an O vacancy with added 2 F near the interface of SiO2 on the polar faces of 4H-SiC (3.1 Å into the amorphous SiO2 from interface 1, the Si face, (0001), of 4H-SiC against SiO2) was studied in HISS (remark: one site in one model; its depth differs with its charge; not checked against measurements), where its total binding energy with respect to 2 isolated F atoms (positive = stable), with the charge state held at 0 equals 11.59 eV, its binding energy (positive if bound) relative to 2 free F atoms (Fermi level at the VBM of 4H-SiC) equals 9.60 eV, its binding energy (positive if bound) relative to 2 free F atoms (Fermi level at mid-gap of 4H-SiC) equals 11.59 eV and its binding energy (positive if bound) relative to 2 free F atoms (Fermi level at the CBM of 4H-SiC) equals 11.59 eV.